Computed values

With ωB97M-V//ωB97X-D3(BJ), we obtain for gaseous WBr2 (name: tungsten dibromide) an energy of the relaxed cation relative to the cation at the neutral geometry of -0.23 eV. With r2SCAN-D4//rev-vdW-DF2, we obtain for crystalline BCl3 (molecular crystal, space group P63/m, Z = 2 in the primitive cell) (remark: the same calculation in rev-vdW-DF2 missed its lab check on differences between like compounds) a magnitude of the static lattice energy (vibrations neglected) of 36.0 kJ mol⁻¹, a solid-to-gas enthalpy change at 298 K of 31.1 kJ mol⁻¹ and a dispersion component (D4) of the static energy of sublimation of 21.6 kJ mol⁻¹. With r²SCAN, we obtain for C11b MoSi2 with Mg substituted on Mo sites at the (112)[1-10] symmetric tilt grain boundary (solute coverage of one atom per 0.82 nm²) (remark: not checked against measurements) a ΔW_sep per solute atom (Rice-Wang), solute at the most stable site of either fracture surface, negative for embrittlement of -1.76 eV, a change in work of separation per unit area (solute at its most stable site on either fracture surface) of -0.34 J m⁻² and a fracture-surface segregation energy, lowest over the sites of both surfaces, relative to substitutional solute in bulk MoSi2 (negative = attractive) of -3.18 eV. Calculations on MoO2Cl2 adsorbed on a full inhibitor layer of ethanol (bound by EtOH + OH* → C2H5O* + H2O; 5.4 per nm²), less one molecule per cell, on amorphous Al2O3 with 7.2 OH per 100 Å² of surface (slab cell with a surface area of 1.11 nm²) with r2SCAN+rVV10 (remark: one patch of a glass that a learned potential made; the slab has a lower form) yield a nearest-neighbor distance from the molecule's O to surface Al of 2.03 angstrom, a h(Mo) of the precursor above the uppermost heavy atom of the unperturbed layer of -0.2 angstrom and a q_Bader of the adsorbed molecule of -0.16 e.